First-principles data

crystal  theory  remark  harmonic free energy of adsorption at 10 Pa and 200 °C [eV]  harmonic free energy of adsorption at 10 Pa and 300 °C [eV]  harmonic free energy of adsorption at 10 Pa and 400 °C [eV]
adsorbed cyclo-CH(CH2CH3)CH2CH2CH2CH2CH2 on the (321) surface of molybdenum  optB88-vdW//rev-vdW-DF2  the same calculation in rev-vdW-DF2 missed its lab check on binding energies  0.24  0.51  0.77
CO/MoSi2(110) (tetragonal phase, Mo/Si-terminated)  r²SCAN+rVV10//rev-vdW-DF2  the same calculation in rev-vdW-DF2 missed its lab check on binding energies  -0.95  -0.72  -0.49
CH2ICHO adsorbed on the Ru (0001) facet  rev-vdW-DF2  this method missed its lab check on binding energies; some starts fell apart, so it may be short-lived  -0.74  -0.45  -0.17